We ran PBEsol on B2PSb (R3m, no. 160) (+2% strain applied along the [11-20] axis) (remark: doubtful: differences from other cells or methods may come from unequal k-meshes, smearings or other settings; without LO-TO splitting) and found that its highest-frequency Γ mode without LO–TO splitting is 771 1/cm.